B2 CaCd(110) surface (Pm-3m, no. 221) (16.0 Å thin film) was studied in RPBE (remark: doubtful), where its D(E) averaged from about 0.2 eV below to about 0.2 eV above EF equals 0.655 states/eV per atom. An isolated sheet of BiSbSe3 (R3m, no. 160) (1-layer) was studied in r2SCAN+D3(BJ), where its ΔHf equals -0.29 eV atom⁻¹. A Li(i)^{0} center in cubic gallium antimonide (supercell size: 32 atoms, chemical potential limit: Ga-rich) was studied in GGA-PBEsol (remark: doubtful: it includes the strain energy of another functional's geometry), where its formation enthalpy equals -0.57 eV. The (11-20) surface of HfSiC2 (R3m) (9.9 Å film) was studied in PBE0@PBE, where its IP equals 4.51 eV. LaMg3 (Fm-3m, no. 225) was studied in GGA-PBE, where its D(E) averaged from about 0.4 eV below to about 0.4 eV above EF equals 0.503 states/eV per atom. hexagonal zirconium ruthenium phosphide(10-10) surface (16.7 Å thin film) was studied in GGA-PBEsol, where its average nearest-neighbor distance equals 2.511 Å, its slab thickness d between the centres of the outermost atoms equals 15.40 Å and its shortest interatomic distance equals 2.409 Å. Within r2SCAN+rVV10, BaO6SnSrTi (Pmmm, no. 47) (remark: doubtful: it includes the strain energy of another functional's geometry) is found to have a ΔE_mix vs. P4/mmm Ba2TiSnO6 and P4/mmm Sr2TiSnO6 of 2.679 meV/atom. Within PBE+D3(BJ), a Ta(i)^{0} center in NbSe8TaW2 (P-6m2, no. 187) (pure-element reservoirs, 36-atom supercell) is found to have a formation enthalpy of 1.19 eV. Within GGA-PBE, Cu3Au-type HfRh3 is found to have a D(E) averaged from about 0.2 eV below to about 0.2 eV above EF of 0.908 states/eV per atom and an avg. Fermi velocity vF of 4.195 10⁵ m/s. Within PET-OMat-S (machine-learned potential), TiW2VO8 (Cm) (remark: doubtful: the cell and its end members may not have kept one structure) is found to have a ΔE_mix vs. Cm Ti3VO8 and Cm W3VO8 of -48.79 meV/atom. A Hg(Al) center (site 1 of 2) in Al2Ga3InN6 (P3m1, no. 156) (1-in-6 replacement) was studied in GGA-PBE (remark: doubtful: the moment doesn't fit the electron count, so bands are partly filled on this k-mesh), where its calculated largest gap near EF equals 1.240 eV and its calculated energy of the lowest unoccupied state relative to the highest occupied state equals 0.000 eV. CrMo2N4W(11-20) surface (P-3m1, no. 164) (5.6 Å thin film) was studied in r²SCAN (remark: doubtful: it includes the strain energy of another functional's geometry), where its surface formation energy equals 2.50 J m-2. Within r2SCAN+rVV10, a vanadium atom occupying a titanium lattice site in ordered Hf0.5Ti0.5Cl4 (P2, no. 3) (1-in-4 replacement) (remark: doubtful: it includes the strain energy of another functional's geometry) is found to have an energy of substitution of 2.21 eV. Within PBE+rVV10L, pyrite-type CdS2(001) surface (9.4 Å thin film) is found to have an IP of 4.97 eV. Within GGA-PBEsol, PbAl2O4 (Ama2) is found to have a conduction-band effective mass of 0.97 m_0. The (110) surface of Li2AuGa (F-43m) (4.4 Å film) was studied in PBE+rVV10L, where its D(E) averaged from about 0.2 eV below to about 0.2 eV above EF equals 0.237 states/eV per atom. Within PBE+D3(BJ), a Vac(S)^{0} center (site 4 of 8) in HfS8Sn2Ti (P3m1, no. 156) (calculated in a cell of 36 atoms) is found to have a calculated largest gap near EF of 0.343 eV and a calculated energy of the lowest unoccupied state relative to the highest occupied state of 0.343 eV. A neutral Sc-on-Ni antisite in half-Heusler ScNiSb (F-43m) (24-atom cell, from the pure elements) was studied in r²SCAN, where its formation enthalpy equals 4.60 eV. A Cu(i)^{0} center in c-silicon (calculated in a cell of 32 atoms) was studied in GGA-PBE (remark: doubtful), where its net spin magnetic moment per cell equals 0.276 Bohr magnetons and its highest spin moment of any atom equals 0.023 Bohr magnetons. An isolated sheet of Mo4SSe3Te4 was studied in GGA-PBE (remark: doubtful), where its hole effective mass (harmonic mean over directions) equals 6.914 m_0. Within r2SCAN+rVV10, an isolated sheet of GaSeTeTl (P3m1, no. 156) (2 layers thick) (remark: doubtful) is found to have a CBM depth below vacuum of 5.05 eV. A Pb(Ga) center in ordered Ga0.5Al0.5 (Aem2, no. 39) (1-in-16 replacement) was studied in revPBE, where its D(E) averaged from about 0.4 eV below to about 0.4 eV above EF equals 0.274 states/eV per atom. Within PET-MAD-S 1.6 (machine-learned potential), ordered Cd0.5Hg0.5S(11-20) surface (R3m, no. 160) (8.3 Å thin film) is found to have a surface formation energy of 0.33 J m-2. graphite (carbon) (P63/mmc, no. 194) was studied in rev-vdW-DF2, where its frequency of the lowest Γ-point optical mode (negative values denote imaginary frequencies) equals 48.16 cm-1.